At the r2SCAN meta-GGA level, Ca3Co2LaN4Ni2 (space group Cmm2) shows a formation energy from the elements of -0.8 eV/atom.